With scalar-relativistic r2SCAN, we obtain for an isolated Al⁰–Zn⁰ atom pair (lowest-energy spin-unrestricted solution found) a net number of unpaired spins (2 Å apart) of 1, a net number of unpaired spins (2.2 Å apart) of 1 and a net number of unpaired spins (2.4 Å apart) of 1.
With transition-state theory on r2SCAN+rVV10 (no better than guessing on published processes), we obtain for the initial uptake of Si2H6 with no inhibitor on clean p(2×2)-reconstructed Si(100) surface with asymmetric dimers compared with amorphous Al₂O₃ bearing 7.2 OH groups per nm² (10 Pa precursor partial pressure) (remark: this method missed its lab check on sticking probabilities; first steps on ideal surfaces, not a film's selectivity; one patch of a glass that a learned potential made; the limits are for a further step that takes 1 s or no time; the slab has a lower form; this approach missed its lab check on selectivity) a lower limit of log10 of the uptake rate on bare Si over that on Al2O3 (500 °C) of 4.2, a lower limit of log10 of the uptake rate on bare Si over that on Al2O3 (600 °C) of 3.1, a upper limit of log10 of the uptake rate on bare Si over that on Al2O3 (500 °C) of 5.5 and a upper limit of log10 of the uptake rate on bare Si over that on Al2O3 (600 °C) of 4.9.
With RPBE ΔSCF on r2SCAN+rVV10 geometries, we obtain for a C atom (bonded to 3 H, and to Ru of the surface) of intact adsorbed AlMe3 on O-precovered Ru(0001) (0.25 ML, hcp sites, 2×2) (surface coverage 0.99 nm⁻²) (remark: its lab check passed, but had no case like this; partly dissociated, with a bond stretched by over 18%; at best metastable, as a reacted form is lower) a core-level C 1s binding energy (from the Fermi level, calibrated to one measured line) of 283.78 eV.
With r2SCAN meta-GGA, we obtain for an In atom (bonded to 5 O; 2.71 Å from the defect) at interstitial H (charge -1; as H on metal; nearest metals Ga at 1.6 Å, In at 2.1 Å, In at 2.7 Å, Zn at 3.3 Å and In at 3.4 Å) in amorphous InGaZnO₄ (a-InGaZnO₄) (remark: such values missed their lab check, which had only other elements; a learned potential made the glass; usually not the lowest form at this charge) a quadrupole coupling C_Q of ¹¹⁵In of 403 MHz and a field-gradient asymmetry η of 0.47.
With ωB97X-D3(BJ), we obtain for the gas-phase oxidative addition of HCl to Ir(acac) to give IrH(acac)Cl (acac: acetylacetonate) a reaction entropy at 298 K and 1 bar of -137.3 J/(mol K) and a zero-point contribution to the reaction enthalpy of 7.0 kJ/mol.
With ωB97M-V//ωB97X-D3(BJ), we obtain for gaseous Co(EtCp) (name: (ethylcyclopentadienyl)cobalt) a vertical ionization energy of 6.53 eV and an adiabatic ionization energy of 6.50 eV.
With r2SCAN with HSE06 band edges + a polaron self-interaction correction, we obtain for the point defect In_Sn in rutile tin(IV) oxide (P4₂/mnm, tetragonal) (growth conditions chosen to minimise the dopant's formation energy, chemical potentials of -2.98 eV (In) and -3.41 eV (Sn) referenced to the elements) (remark: not checked against measurements) a formation energy with Fermi level at valence band top (charge 0) of 2.12 eV.
With HSE06 on r2SCAN geometries, we obtain for an O atom (bonded to 1 In, 1 Ga and 1 Zn at 1.82 to 2.08 Å) in amorphous indium gallium zinc oxide with an atomic ratio of In:Ga:Zn = 1:1:4 (defect-free, melt-quenched sample 4) (remark: such values missed their lab check; a learned potential made the glass) a quadrupole coupling C_Q of ¹⁷O of 5.33 MHz.
With r2SCAN+rVV10//rev-vdW-DF2, we obtain for SiH₂I_ads → SiHI_ads + H_ads on silicon-terminated Mo₃Si(110) (remark: not checked against measurements) a reaction energy (each species adsorbed separately) of -0.07 eV.
With r2SCAN with HSE06 band edges, we obtain for the point defect Zn_C in 4H-carborundum (Wyckoff 2b site, 4-fold coordinated by Si, mean neighbour distance 1.88 Å) (remark: the host's gap may be too narrow) a transition level above valence band (+2/+1) of 1.00 eV, a transition level below conduction band (+2/+1) of 2.14 eV, a transition level above valence band (+1/0) of 1.72 eV, a transition level below conduction band (+1/0) of 1.41 eV, a transition level above valence band (0/-1) of 2.37 eV and a transition level below conduction band (0/-1) of 0.76 eV.
With a collision-limit estimate on ωB97M-V//PBE0-D3(BJ), we obtain for the gas-phase reaction W(CO)5(thf) → W(CO)5 + THF (thf: tetrahydrofuran) (remark: not checked against measurements) a log10 of an upper bound on the high-pressure rate constant in s⁻¹ (200 °C) of 5.4, a log10 of an upper bound on the high-pressure rate constant in s⁻¹ (300 °C) of 7.7 and a log10 of an upper bound on the high-pressure rate constant in s⁻¹ (400 °C) of 9.3.
With scalar-relativistic Hartree-Fock, we obtain for an isolated Na⁰–Sr⁰ atom pair (lowest electronic state found, relative to the separated-atom limit) (remark: not checked against measurements) an interaction energy (1.1 Å apart) of 61.17 eV, an interaction energy (1.2 Å apart) of 43.99 eV, an interaction energy (1.3 Å apart) of 31.69 eV, an interaction energy (1.4 Å apart) of 22.91 eV, an interaction energy (1.5 Å apart) of 16.71 eV and an interaction energy (1.6 Å apart) of 12.36 eV.